Computed values

CdUNAs in R-3m, no. 166; GGA-PBEsol (remark: doubtful); largest local spin magnetic moment μ_spin 0.818 μB
FeMgO4 in Pnc2, no. 30, cell parameters taken from MgRuO4; r²SCAN; largest local spin magnetic moment μ_spin 2.206 μB
VBr2 in P-3m1; LDA+U; largest local spin magnetic moment μ_spin 2.719 μB
MnCaF6 in R-3, no. 148; WC; largest local spin magnetic moment μ_spin 2.651 μB
RuLiF6 in P312, no. 149, (11-20) in-plane biaxial strain of +3%; BLYP; largest local spin magnetic moment μ_spin 2.059 μB
NiAl2S4 in C2/m; HSE; largest local spin magnetic moment μ_spin 1.570 μB
CoAgCuBr4 in I-4, no. 82, under uniaxial strain of -1.5% in the [110] direction; r2SCAN+rVV10; largest local spin magnetic moment μ_spin 2.492 μB; strain energy Es 0.234 meV atom⁻¹; uniaxial stress σ (positive in tension) -0.187 GPa
VClBr3 in Pmn21; r2SCAN+rVV10; largest local spin magnetic moment μ_spin 0.969 μB
CoRbF6 in R-3m, no. 166, cell parameters taken from RbIrF6; HSEsol; largest local spin magnetic moment μ_spin 1.668 μB
MnAuCsTe2 in Cmme, no. 67; r2SCANh (remark: not the ground state); largest local spin magnetic moment μ_spin 4.483 μB
MnSiO3 in R-3; PBEsol+SOC; largest local spin magnetic moment μ_spin 4.358 μB; maximum magnitude of the site-projected orbital moment 0.001 μB
MoCdF6 in R-3, no. 148; GGA-PBEsol; largest local spin magnetic moment μ_spin 1.231 μB
CaReF6 in R-3, -2% biaxial strain in the (11-20) plane; LDA; largest local spin magnetic moment μ_spin 2.439 μB
Cs2PuBr6 in P-3m1; HISS; largest local spin magnetic moment μ_spin 4.087 μB
V3Ba2O9 in P2_1, no. 4, ε_biax = +1% in the (001) plane, all other strains zero; r2SCAN+rVV10; largest local spin magnetic moment μ_spin 0.768 μB; strain energy Es 1.336 meV atom⁻¹; ⟨σ∥⟩ (tension positive) 1.427 GPa
K2CrH5 in P4/mmm; mBEEF; largest local spin magnetic moment μ_spin 3.117 μB